First-principles data

Formula & Space group & Method & Result \\
\hline
IrThSi & P6₃/mmc, no. 194 & r2SCAN & density ρ 12.02 g/cc; energy of cohesion 6.99 eV per atom; total DOS at the Fermi energy 0.886 per eV per atom \\
BiSrO₂I & Cmcm, no. 63 & HSE06 with spin-orbit coupling & calculated VBM–CBM gap 3.70 eV \\